non-crystalline Si3N4 with 4.3 surface NH2 and 4.3 surface NH per square nanometer, HfCl4 adsorbed on a full inhibitor layer of methanesulfonic acid (bound by MeSO3H + NH2* → CH3SO3* + NH3; 3.4 per nm²), less one molecule per cell,, cell footprint 1.16 nm² by optB88-vdW//r2SCAN+rVV10 (remark: not checked against measurements; a better pose may have been missed; one patch of a glass that a learned potential made; the slab has a lower form) → molecular adsorption energy (negative if bound) -1.23 eV
amorphous SiO2 with 4.1 OH per nm², BCl3 adsorbed, 1.45 nm² cell by ωB97M-V//r2SCAN+rVV10 (remark: not checked against measurements; one patch of a glass that a learned potential made; the slab has a lower form) → molecular adsorption energy (negative if bound) -0.80 eV
clean (111) facet of Cu, bis(ethylcyclopentadienyl)ruthenium adsorbed on a full inhibitor layer of benzenethiol (bound by PhSH → C6H5S* + ½ H2; 5.4 per nm²), cell footprint 1.48 nm² by rev-vdW-DF2//r2SCAN+rVV10 (remark: not checked against measurements) → molecular adsorption energy (negative if bound) -0.57 eV
a-WO3 surface (4.1 OH nm⁻²) representing the native oxide of tungsten, methoxo(methyl)bis(methylcyclopentadienyl)hafnium adsorbed, cell footprint 1.46 nm² by HSE06-D3(BJ)//r2SCAN+rVV10 (remark: not checked against measurements; one patch of a glass that a learned potential made) → molecular adsorption energy (negative if bound) -1.48 eV
AlN(0001) with 0.75 ML NH2 + 0.25 ML NH3 on the surface Al atoms, Mo(CO)6 adsorbed, cell footprint 1.00 nm² by ωB97M-V//r2SCAN+rVV10 (remark: not checked against measurements; the polar slab has an unscreened field) → molecular adsorption energy (negative if bound) -0.51 eV
clean (110) facet of W, bis(diethylamino)silane adsorbed on a full inhibitor layer of butanethiol (bound by BuSH → C4H9* + S* + ½ H2; 2.7 per nm²), cell footprint 1.48 nm² by optB88-vdW//r2SCAN+rVV10 (remark: not checked against measurements) → molecular adsorption energy (negative if bound) -1.15 eV
Si(100)-(2×1), with one H on each dimer atom, dicarbonyl(cyclopentadienyl)(ethyl)ruthenium adsorbed, 1.18 nm² cell by ωB97M-V//r2SCAN+rVV10 (remark: not checked against measurements) → molecular adsorption energy (negative if bound) -0.62 eV
clean (0001) facet of Ru, NH3 adsorbed, cell footprint 1.01 nm² by rev-vdW-DF2//r2SCAN+rVV10 (remark: this method missed its lab check on desorption) → molecular adsorption energy (negative if bound) -1.18 eV